Computed values

Task: estimate the MACE-MPA-0 (machine-learned potential) result for cubic Sn2Sc6O in Fm-3m.
Answer: formation energy per atom -1.06 eV/atom